First-principles data

compound  space group  case  method  remark  E_form [eV atom⁻¹]  experiment
TaY₂SbO₈  P2, no. 3  -  PW91  -  -2.95  -
BiSbTe3  C2/m  sheet, 1 layer  r2SCAN+D3(BJ)  -  -0.13  -
TiTaS₂Se₂  C2/m, no. 12  atomically thin sheet, 1L  DFT-PBE  doubtful: it includes the strain energy of another functional's geometry  -1.12  -
AlGaYN₃  Cc, no. 9  -  RPBE  doubtful: it includes the strain energy of another functional's geometry  -0.95  -
scheelite-type HfGeO₄  -  -  DFT-PBE  doubtful: it includes the strain energy of another functional's geometry  -2.57  -
SnSi₇C₈  Pm, no. 6  -  DFT-r2SCAN  -  -0.16  -
wurtzite CdO  -  -  SevenNet-0 (machine-learned potential)  -  -1.03  CdO (NaCl structure, Fm-3m): formation enthalpy = -61 kcal/mol, or -1.32 eV/atom
Pt₇NiGeSi₇  Pm, no. 6  -  DFT-PBE  -  -0.62  -
epsilon-FeSi  P2₁3, no. 198  -  r2SCAN+rVV10  -  -0.30  formation enthalpy = -19.2 kcal/mol (FeSi type)
NbTaO₄  Pmmm, no. 47  -  DFT-r2SCAN  -  -2.82  -
Au₃AsS₃  R3c, no. 161  -  LAK  doubtful: it includes the strain energy of another functional's geometry  -0.19  -
Ga₃InHg₂Se₈  C2, no. 5  -  PET-OMat-S (machine-learned potential)  -  -0.49  -
Al₂Ga₂PNSb₂  P2, no. 3  -  MACE-MPA-0 (machine-learned potential)  -  -0.22  -
GeSiCSn  R3m  -  DFT-PBEsol  -  0.37  -
MoW₂S₅Se  Cm, no. 8  atomically thin sheet, 1L  PBE+D3(BJ)  -  -0.81  -
Ge₃C₅  P4̄3m, no. 215  -  rSCAN  -  0.67  -
Ba2TiRuO6  P4/mmm  -  MACE-MPA-0 (machine-learned potential)  -  -2.56  -
Ge₂SeS₃  P1, no. 1  -  DFT (LDA)  doubtful: it includes the strain energy of another functional's geometry  -0.35  -
AlMoSi  P3₂12, no. 153  -  PET-OMat-S (machine-learned potential)  -  -0.40  -
ZrHf₂CN  R3m, no. 160  -  PET-OMat-S (machine-learned potential)  -  -1.17  -
Rb₈SeS₃  Pm3̄m, no. 221  -  DFT-PBE  -  -1.03  -
SnTiSe₄  Pmn2₁, no. 31  atomically thin sheet, 1L  optB88-vdW  -  -0.65  -
InSbSe₃  R3m, no. 160  atomically thin sheet, 1L  r2SCAN+D3(BJ)  -  -0.42  -
Sn₂Pb₄S₄TeSe  C2, no. 5  -  revPBE  doubtful: it includes the strain energy of another functional's geometry  -0.38  -